Calculated properties

Calculations on Hacac adsorbed on Mo(111) (Hacac: acetylacetone (enol)) with rev-vdW-DF2 (remark: this method missed its lab check) yield a ΔE_ads (negative for stable adsorption) of -2.50 eV and an energy of formation from CH4(g), H2O(g) and H2(g) of 2.80 eV. With rev-vdW-DF2//r2SCAN+rVV10, we obtain for HfI4 adsorbed on clean Si(100)-(2×2), primitive cell, buckled dimers (0.85 intact molecules per nm²) (remark: the same calculation in r2SCAN+rVV10 missed its lab check) a binding energy to the surface (negative if bound) of -2.05 eV.